Relaxed structures from a DFT study of these cases:
- solid Gd(C13H28N3)(C5H5)2 (C13H28N3 has SMILES CC(C)N=C([N-]C(C)C)N(C(C)C)C(C)C); molecular crystal, hypothetical packing copied from the Y analogue
- gaseous Gd(C13H28N3)(C5H5)2 (C13H28N3 has SMILES CC(C)N=C([N-]C(C)C)N(C(C)C)C(C)C); hypothetical packing copied from the Y analogue

They can include metastable forms, forms that only their symmetry keeps from distorting, and reference structures, such as a clean host or a free molecule. Many lattices were held, and may come from another functional.

The crystal (Gd(C13H28N3)(C5H5)2), relaxed in rev-vdW-DF2 with the lattice free:
{"group": "P2_1/c", "cell": {"a": 8.762, "b": 29.722, "c": 10.505, "beta": 123.96}, "sites": [["C", "4e", 0.0288, 0.6638, 0.8572], ["C", "4e", 0.0385, 0.6305, 0.5274], ["C", "4e", 0.064, 0.0917, 0.6399], ["C", "4e", 0.0718, 0.6064, 0.2865], ["C", "4e", 0.0899, 0.621, 0.929], ["C", "4e", 0.1247, 0.5849, 0.5366], ["C", "4e", 0.1629, 0.1608, 0.7571], ["C", "4e", 0.1933, 0.055, 0.3209], ["C", "4e", 0.2023, 0.0034, 0.9373], ["C", "4e", 0.2038, 0.2202, 0.3556], ["C", "4e", 0.2072, 0.2405, 0.48], ["C", "4e", 0.2206, 0.1164, 0.7548], ["C", "4e", 0.242, 0.0222, 0.451], ["C", "4e", 0.2839, 0.542, 0.4337], ["C", "4e", 0.2895, 0.5768, 0.7013], ["C", "4e", 0.2943, 0.7104, 0.4199], ["C", "4e", 0.312, 0.5423, 0.3027], ["C", "4e", 0.3156, 0.6633, 0.3721], ["C", "4e", 0.356, 0.1905, 0.4179], ["C", "4e", 0.3626, 0.2236, 0.6189], ["C", "4e", 0.3666, 0.0691, 0.3286], ["C", "4e", 0.4312, 0.6666, 0.3043], ["C", "4e", 0.4538, 0.1924, 0.5807], ["Gd", "4e", 0.1292, 0.154, 0.4879], ["H", "4e", 0.0159, 0.1299, 0.9003], ["H", "4e", 0.0199, 0.5588, 0.5103], ["H", "4e", 0.0628, 0.0566, 0.61], ["H", "4e", 0.0753, 0.139, 0.0906], ["H", "4e", 0.0775, 0.0122, 0.8253], ["H", "4e", 0.1019, 0.2261, 0.234], ["H", "4e", 0.1024, 0.0373, 0.2112], ["H", "4e", 0.1097, 0.2345, 0.9703], ["H", "4e", 0.1151, 0.6935, 0.8831], ["H", "4e", 0.1176, 0.0111, 0.4441], ["H", "4e", 0.1424, 0.6575, 0.5697], ["H", "4e", 0.1688, 0.004, 0.0239], ["H", "4e", 0.1792, 0.5426, 0.1901], ["H", "4e", 0.2178, 0.7095, 0.4748], ["H", "4e", 0.2193, 0.7326, 0.3183], ["H", "4e", 0.2299, 0.6123, 0.0216], ["H", "4e", 0.2458, 0.5812, 0.7807], ["H", "4e", 0.2494, 0.1879, 0.8334], ["H", "4e", 0.3033, 0.0304, 0.967], ["H", "4e", 0.3121, 0.5079, 0.946], ["H", "4e", 0.3308, 0.0914, 0.232], ["H", "4e", 0.3339, 0.0386, 0.5635], ["H", "4e", 0.3473, 0.5427, 0.7186], ["H", "4e", 0.3602, 0.1033, 0.83], ["H", "4e", 0.3628, 0.6887, 0.2024], ["H", "4e", 0.3869, 0.5117, 0.3088], ["H", "4e", 0.3874, 0.6415, 0.475], ["H", "4e", 0.3918, 0.17, 0.3523], ["H", "4e", 0.3919, 0.5717, 0.3086], ["H", "4e", 0.3997, 0.6013, 0.732], ["H", "4e", 0.405, 0.2334, 0.7341], ["H", "4e", 0.4198, 0.6743, 0.8382], ["H", "4e", 0.4223, 0.5444, 0.5426], ["H", "4e", 0.4299, 0.7259, 0.5001], ["H", "4e", 0.4323, 0.181, 0.1117], ["H", "4e", 0.4384, 0.0394, 0.3234], ["H", "4e", 0.4505, 0.6334, 0.2689], ["H", "4e", 0.4627, 0.0872, 0.4366], ["N", "4e", 0.0994, 0.0943, 0.328], ["N", "4e", 0.1363, 0.6437, 0.2607], ["N", "4e", 0.181, 0.5823, 0.4282]]}

A free molecule (23 C, 1 Gd, 38 H and 3 N atoms), relaxed in rev-vdW-DF2:
65
pbc="F F F"
H -0.435 2.994 0.978
H 0.814 3.61 2.083
H 0.443 1.868 2.041
H 3.016 1.693 1.801
H 3.217 3.447 1.576
H 3.821 2.325 0.342
H 1.477 -0.815 -2.026
H 1.015 0.475 -3.166
H 2.656 -0.215 -3.219
H 1.817 2.843 -2.847
H 3.196 3.182 -1.767
H 3.424 2.135 -3.181
H -0.985 0.901 -3.174
H -2.257 2.149 -3.193
H -2.618 0.512 -2.583
H -3.474 1.536 -0.418
H -3.107 3.158 -1.062
H -2.454 2.651 0.521
H 1.753 0 2.894
H 3.103 -1.169 2.854
H 1.414 -1.748 2.864
H 1.889 -3.106 0.727
H 3.572 -2.515 0.774
H 2.588 -2.294 -0.698
H 1.64 3.528 -0.246
H 3.276 0.765 -1.116
H -0.687 2.529 -1.294
H 2.76 -0.161 0.606
H -0.986 -1.656 -2.802
H -3.592 -1.787 -2.094
H 0.357 -3.51 -1.381
H -3.85 -3.706 -0.217
H -1.411 -4.775 0.228
H -4.564 -1.192 1.73
H -3.255 -3.411 2.533
H -2.983 0.94 2.251
H -0.875 -2.656 3.551
H -0.705 0.035 3.367
N 1.336 1.481 -0.556
N -0.916 0.627 -0.434
N 0.724 -0.665 0.452
C 0.543 2.774 1.422
C 3.002 2.501 1.054
C 1.837 0.082 -2.547
C 2.717 2.408 -2.382
C -1.848 1.299 -2.624
C -2.69 2.309 -0.497
C 2.086 -0.964 2.479
C 2.559 -2.292 0.402
C 1.631 2.603 0.363
C 2.342 1.155 -1.582
C -1.456 1.738 -1.206
C 2.063 -0.947 0.945
C 0.391 0.48 -0.167
C -1.416 -2.33 -2.064
C -2.784 -2.393 -1.684
C -0.709 -3.302 -1.313
C -2.922 -3.406 -0.701
C -1.638 -3.964 -0.463
C -3.568 -1.223 2.169
C -2.882 -2.391 2.597
C -2.74 -0.102 2.449
C -1.628 -1.993 3.125
C -1.541 -0.577 3.036
Gd -1.501 -1.466 0.489

A free molecule (23 C, 1 Gd, 38 H and 3 N atoms), relaxed in rev-vdW-DF2:
65
pbc="F F F"
H 2.685 -2.065 3.032
H 3.439 -3.136 1.824
H 1.665 -3.042 1.952
H 1.345 -2.381 -0.504
H 3.08 -2.768 -0.574
H 2.488 -1.225 -1.233
H 0.238 2.067 1.613
H 0.272 1.222 3.184
H 1.249 2.697 2.938
H 3.225 1.472 3.745
H 2.282 -0.027 3.963
H 3.792 -0.036 3.005
H -1.894 0.131 2.879
H -2.334 -1.507 3.437
H -3.026 -0.861 1.925
H -0.427 -3.374 0.781
H -2.163 -2.977 0.74
H -1.419 -3.556 2.254
H 2.005 0.059 -2.903
H 2.878 1.611 -3.039
H 1.106 1.56 -3.229
H 0.917 3.356 -1.487
H 2.684 3.369 -1.256
H 1.602 3.14 0.143
H 3.581 -0.853 0.946
H 2.734 1.542 1.364
H -0.049 -1.477 2.405
H 2.654 0.962 -0.642
H -2.357 2.032 1.444
H -4.476 0.68 0.453
H -1.313 3.52 -0.543
H -4.728 1.321 -2.154
H -2.774 3.077 -2.777
H -3.932 -1.867 -2.459
H -3.324 0.098 -4.208
H -1.616 -3.021 -1.67
H -0.644 0.158 -4.5
H 0.41 -1.765 -2.918
N 1.595 -0.27 1.281
N -0.669 -0.681 0.575
N 0.557 0.743 -0.7
C 2.593 -2.454 2.01
C 2.357 -1.953 -0.423
C 0.884 1.778 2.454
C 2.893 0.547 3.248
C -2.117 -0.894 2.547
C -1.253 -2.933 1.361
C 1.957 1.133 -2.671
C 1.745 2.901 -0.92
C 2.579 -1.332 0.959
C 2.072 0.921 2.011
C -0.944 -1.485 1.757
C 1.777 1.385 -1.168
C 0.505 -0.066 0.374
C -2.717 2.071 0.418
C -3.827 1.354 -0.106
C -2.167 2.851 -0.629
C -3.964 1.695 -1.475
C -2.932 2.614 -1.804
C -2.93 -1.578 -2.774
C -2.611 -0.548 -3.699
C -1.713 -2.188 -2.363
C -1.201 -0.513 -3.848
C -0.646 -1.529 -3.022
Gd -1.679 0.296 -1.326

A free molecule (23 C, 1 Gd, 38 H and 3 N atoms), relaxed in rev-vdW-DF2:
65
pbc="F F F"
H -1.214 -2.222 3.802
H -2.759 -2.779 3.111
H -2.327 -1.051 3.063
H -2.578 -0.899 0.518
H -3.226 -2.542 0.728
H -1.962 -2.234 -0.486
H 2.431 -0.504 0.855
H 2.225 -0.38 2.62
H 3.348 -1.586 1.933
H 2.213 -3.315 3.283
H 1.045 -2.134 3.936
H 0.475 -3.641 3.16
H 1.529 1.988 2.413
H 0.315 2.717 3.503
H 0.409 3.231 1.797
H -2.678 1.032 1.959
H -2.097 2.66 1.531
H -2.14 2.15 3.241
H -1.321 -2.154 -2.529
H -0.023 -3.212 -3.147
H 0.042 -1.453 -3.434
H 2.386 -1.486 -2.445
H 2.243 -3.232 -2.102
H 2.667 -2.095 -0.796
H -0.989 -3.34 1.498
H 1.501 -2.893 0.997
H -0.386 0.421 2.779
H 0.238 -2.812 -0.684
H 3.224 0.642 -1.048
H 2.525 2.89 0.265
H 2.53 0.937 -3.64
H 1.381 4.576 -1.514
H 1.392 3.365 -3.928
H -2.356 3.832 -0.992
H -1.234 3.929 -3.443
H -3.162 1.294 -0.543
H -1.349 1.454 -4.515
H -2.552 -0.173 -2.719
N -0.031 -1.47 1.457
N -0.246 0.816 0.731
N 0.288 -0.71 -0.859
C -1.924 -2.072 2.98
C -2.311 -1.968 0.519
C 2.379 -1.084 1.787
C 1.231 -2.845 3.116
C 0.497 2.365 2.475
C -1.94 1.808 2.213
C -0.237 -2.228 -2.7
C 2.053 -2.225 -1.698
C -1.271 -2.271 1.602
C 1.256 -2.123 1.765
C -0.508 1.275 2.087
C 0.557 -2.033 -1.403
C 0.002 -0.466 0.431
C 2.735 1.511 -1.482
C 2.364 2.691 -0.792
C 2.364 1.664 -2.845
C 1.759 3.576 -1.728
C 1.77 2.943 -2.998
C -2.234 2.991 -1.674
C -1.649 3.043 -2.965
C -2.665 1.656 -1.441
C -1.703 1.74 -3.525
C -2.339 0.885 -2.582
Gd 0.033 1.55 -1.5
